Compound & System & Functional & Result \\
\hline
gaseous Pt(CO)2(py)⁺ & doublet, cation of: dicarbonyl(pyridine)platinum & ωB97X-D3(BJ) & Hirshfeld charge of the platinum atom 0.32 e; lowest net charge of one carbonyl ligand from Hirshfeld population analysis 0.13 e; most positive Hirshfeld charge on a single CO ligand 0.15 e; summed Hirshfeld atomic charges of the pyridine ligand 0.40 e; spin population (Hirshfeld) of the platinum atom 0.72; minimum Hirshfeld spin population of an individual coordinated CO 0.10 \\
gaseous Pt(OH)(acac)⁺ & doublet, cation of: (acetylacetonato)(hydroxo)platinum & ωB97X-D3(BJ) & Hirshfeld charge of the platinum atom 0.73 e; charge on the hydroxy group from Hirshfeld population analysis -0.01 e; acac ligand charge (Hirshfeld) 0.28 e; spin population (Hirshfeld) of the platinum atom 0.51; Hirshfeld Nα − Nβ for the hydroxo ligand 0.39; acetylacetonato ligand Hirshfeld spin population 0.09 \\